Computed values

O diffusion along the Σ17 (410)[001] symmetric tilt grain boundary in fcc Cu by PBEsol (remark: the same calculation in r2SCAN missed its lab check) → Em of interstitial O along [001] 0.38 eV, Em of interstitial O along [14̄0] 1.31 eV
O hopping along the coincidence-site interface of Rh(111) with Si-terminated cubic 3C-SiC(111), coincidence-site match of 4:3 surface cells, θ = 30°, SiC strain 0.7%, 0.7% by RPBE (remark: the same calculation in r2SCAN missed its lab check; an idealized interface) → Em of interstitial O along [1̄01] 1.62 eV, Em of interstitial O along [12̄1] 1.62 eV